Computed values

formula; space group; system; method; result
Li6TiSi; Cmcm; -; r²SCAN; volume 17.7 Å³ per atom
Nb3N2; No. 167; -; GGA-PBEsol; magnetic moment 0.00 μB per atom
La3CuO5; No. 42; without spin polarization; r²SCAN; volume 17.1 Å³ per atom
Y2ScH6; No. 139; -; r²SCAN; formation energy -0.77 eV per atom
B17C5; No. 1; -; r²SCAN; "shear modulus 233 GPa; Young's modulus 535 GPa"
AuTaSe; Pnma; -; r²SCAN+rVV10; volume 21.4 Å³ per atom
SrScAlTiO6; P21; -; r²SCAN; "density 4.76 g/cm³; energy above competing phases 100 meV/atom; cohesive energy 6.52 eV/atom"
Ag3ScZrTe5; No. 11; -; r²SCAN+rVV10; calculated band gap 0.14 eV
Cs3MnI6; No. 14; -; r²SCAN+U+rVV10; calculated band gap 0.58 eV
SrCu2F6; Pbcn; -; r²SCAN; magnetic moment 0.00 μB per atom
CoPdGe; No. 63; -; r²SCAN; bulk modulus 161 GPa
CuMgFeRuO6; No. 1; -; r²SCAN; formation energy -1.51 eV per atom
NbV2Si; No. 131; (112) face; r²SCAN; surface energy 2.16 J/m²
In3O5; Cmcm; -; r²SCAN; volume 12.8 Å³ per atom
Ti3Mo; Immm; -; GGA-PBEsol; bulk modulus 138 GPa
Ti2Si2O7; C2/m; -; r²SCAN+U; formation energy -3.15 eV per atom